According to rev-vdW-DF2, GaH3 (Immm) has a volume of 9 Å³/atom.
At the PBEsol level, Na2SnO3 (C2/c) shows a volume of 15 Å³/atom.